Calculated properties

compound	symmetry	theory	remark	result
CmH2Br	R-3m, rhombohedral	r2SCAN+rVV10	-	V_zz(Br) 2.97 ×10²¹ V/m²; η of the EFG at Br 0.03; magnitude of e²qQ/h at the Br site 22.2 MHz; highest nuclear quadrupole resonance frequency of bromine 11.1 MHz
Pu-Os compound PuOs2	Fd-3m, cubic	DFT-r2SCAN	-	magnetization M 1.34 μB/atom
C7H12INO	P-1, triclinic	r2SCAN+rVV10	-	mean atoms-in-molecules (AIM) basin volume for C 7.6 Å3; mean atoms-in-molecules (AIM) basin volume for H 6.0 Å3; mean atoms-in-molecules (AIM) basin volume for O 17.8 Å3; mean atoms-in-molecules (AIM) basin volume for N 12.8 Å3; mean atoms-in-molecules (AIM) basin volume for I 46.2 Å3
Ca2InSbN	P4/mmm, tetragonal	DFT-r2SCAN	metallic, and in good metals electrons carry most of the heat	B/G ratio 1.46; longitudinal elastic wave velocity (v_l) 4.90 km/s; shear wave velocity 2.94 km/s; v_m 3.25 km/s; θ_D 344 K; minimum lattice thermal conductivity 0.76 W/(m·K)
AmSeS	P2_1/c, monoclinic	DFT-r2SCAN	-	formation energy from the elements -1.66 eV atom⁻¹
Ba3SnS4	Pmm2	r2SCAN+rVV10	-	splitting of the top two valence bands 1.17 eV
La-Ir-Ga compound La2Ir3Ga	R-3m, rhombohedral	DFT-r2SCAN	-	electronic DOS at the Fermi energy 0.39 per eV per atom
calcium copper chloride CaCuCl4	P2_1/c, monoclinic	r2SCAN+U+rVV10	-	Cu 3d PDOS per atom integrated over occupied states 9.3; mean energy of the filled copper 3d states measured from the valence band edge -3.26 eV; Cl 3p PDOS per atom integrated over occupied states 5.6; mean energy of the filled chlorine 3p states measured from the valence band edge -1.72 eV